formula	space group	case	method	remark	result	lab value
NiFeO(PO4)	Pnma	-	r2SCAN+U and HSE06	-	strongest infrared line 1017 cm-1; strongest infrared line's intensity 1324 km/mol; total infrared intensity 7219 km/mol; highest polar longitudinal frequency 1191 cm-1	-
ytterbium magnesium antimonide (YbMg2Sb2)	P-3m1	CB electrons	HSE06+SOC	-	Seebeck coefficient at 900 K (doping 1e+18 per cm³) -456 μV/K; Seebeck coefficient at 900 K (doping 1e+19 per cm³) -418 μV/K; Seebeck coefficient at 900 K (doping 1e+20 per cm³) -234 μV/K; Seebeck coefficient at 900 K (doping 1e+21 per cm³) -82 μV/K	-
CaMg2Sb2	P-3m1	holes	HSE06+SOC	-	highest power factor over relaxation time (300 K) 3.5 ×10¹⁰ W/(m K² s); highest power factor over relaxation time (600 K) 11 ×10¹⁰ W/(m K² s); highest power factor over relaxation time (900 K) 21 ×10¹⁰ W/(m K² s)	-
CsCr(CO3)2	R-3	-	r2SCAN+U	-	mean phonon frequency (Cs) 64 cm-1; mean phonon frequency (Cr) 309 cm-1; mean phonon frequency (C) 1005 cm-1; mean phonon frequency (O) 531 cm-1	-
silver gallium sulfide (Ag9GaS6)	P1	CB electrons	HSE06+SOC	-	Seebeck coefficient at 300 K (doping 1e+18 per cm³) -255 μV/K; Seebeck coefficient at 300 K (doping 1e+19 per cm³) -96 μV/K; Seebeck coefficient at 300 K (doping 1e+20 per cm³) -27 μV/K	-
ZnO	P3m1	-	DFT-r2SCAN	-	rms displacement at 298 K (Zn, c) 0.090 Å; rms displacement at 298 K (Zn, perpendicular to c) 0.088 Å; rms displacement at 298 K (O, c) 0.087 Å; rms displacement at 298 K (O, perpendicular to c) 0.085 Å	-
magnesium zinc nitride (Mg2ZnN2)	I4/mmm	at 600 K	DFT-r2SCAN	-	cubic forces at classical thermal displacements percent of harmonic 22; four phonon percent of heat carrying phonons scattering 13; tunnelling percent of conductivity 5	-
CdI2-type SiS2	-	-	r2SCAN and r2SCAN+rVV10	-	static dielectric constant 10.7	-
silver aluminum selenide (AgAlSe2)	P-4m2	-	r2SCAN+rVV10	-	energy above hull 36 meV/atom; cohesive energy 3.76 eV/atom; density 5.01 g/cm³	AgAlSe2 (chalcopyrite, I-42d): density = 5.07 g/cm³ (X-ray)
zirconium titanium oxide (Zr2TiO6)	P42/mnm	-	DFT-r2SCAN	-	Frohlich binding (hole) 266 meV; Frohlich binding (electron) 351 meV	-
SrAl2GeO6	C2/c	CB electrons	r2SCAN+SOC	-	Seebeck coefficient at 600 K (doping 1e+18 per cm³) -480 μV/K; Seebeck coefficient at 600 K (doping 1e+19 per cm³) -284 μV/K; Seebeck coefficient at 600 K (doping 1e+20 per cm³) -114 μV/K	-
Nb2Ru3Ge2	R3m	-	DFT-r2SCAN	may be too low, without LO-TO splitting	highest phonon frequency 310 cm-1	-